Simulation summary

Compound	Symmetry	Method	Magnetic moment [Bohr magnetons per atom]
Fe1 O4 Pt1	I4_1md	r2SCAN+U	0.17